{"compound": "Y2Mg3Zn3", "space_group": "R3m", "method": "r2SCAN", "position of the reflectivity dip [nm]": 630, "reflectance at the dip minimum [%]": 45}